Cu₄Hg in I4/m, #87, uniaxially strained by +1% along [110]
functional: PBEsol
volume: 13.1 Å³/atom